Q: What does DFT-r2SCAN give for ErPt3 (Pm-3m) (remark: 4f moments left out)?
A: The magnetic moment per atom is 0.00 μB/atom.

Task: estimate the r2SCAN+rVV10 result for NaSnN (P63mc).
Answer: bulk modulus K 60 GPa

Task: estimate the DFT-r2SCAN result for NaPt (P-6m2) (face: (0 0 1)) (remark: with most of the surface rearranged).
Answer: area-averaged γ of the equilibrium crystal shape (ECS) 0.41 J/m², largest {hkl} Wulff area fraction 64 %, Wulff shape flatness 1, particle elongation (Gibbs–Wulff construction) 2.16, sphericity (Wulff construction) 0.88 and formation energy of a 5 nm nanoparticle -0.172 eV per atom

Task: estimate the DFT-r2SCAN result for the (311) surface of HgIr2Se4 (Fd-3m).
Answer: surface energy γ 0.82 J/m²

Task: estimate the DFT-r2SCAN result for Co3ZnN (Pm-3m).
Answer: crystallographic density D_x 8.27 g cm⁻³, energy above the lowest-energy combination of other phases -24 meV atom⁻¹, cohesive energy (E_coh) 4.14 eV per atom and D(E_F) 0.50 per eV per atom

Task: estimate the r2SCAN+rVV10 result for the Sc5Se6S2(011) surface (Immm).
Answer: ionisation energy 5.99 eV

Q: What does DFT-HSE06 give for silver tantalate (C2/c)?
A: The E_form is -2.12 eV per atom.

Q: What does DFT-r2SCAN give for WNiPt (Ama2)?
A: The crystallographic density D_x is 17.63 g cm⁻³, the energy above the lowest-energy combination of other phases is 15 meV atom⁻¹, the cohesive energy (E_coh) is 6.30 eV per atom and the D(E_F) is 0.51 per eV per atom.

Q: What does DFT-r2SCAN give for rhombohedral neodymium aluminate?
A: The elastic shear modulus is 130 GPa and the Young's modulus E is 322 GPa.

Task: estimate the DFT-r2SCAN result for ordered Cd0.5Zn0.5P2 (Pc).
Answer: atomic volume 21.4 Å³/atom

Q: What does DFT-r2SCAN give for Ce2ThO6 (Immm)?
A: The crystallographic density D_x is 8.12 g cm⁻³, the energy above the lowest-energy combination of other phases is 7 meV atom⁻¹ and the cohesive energy (E_coh) is 7.31 eV per atom.

Q: What does r2SCAN+U give for LiCrVO4 (Imma)?
A: The atomic volume is 10.1 Å³/atom.

Q: What does r2SCAN+rVV10 give for ordered Ga0.5Al0.5Te (P-1)?
A: The bulk modulus K is 22 GPa.

Task: estimate the DFT-HSE06 result for Li3Ga2N3 (P3m1).
Answer: E_form -0.50 eV per atom

Q: What does DFT-r2SCAN give for Ni9Sb8 (P-6m2)?
A: The bulk modulus K is 128 GPa.

Task: estimate the r2SCAN+rVV10 result for GeSi19C20 (Pm).
Answer: atomic volume 10.4 Å³/atom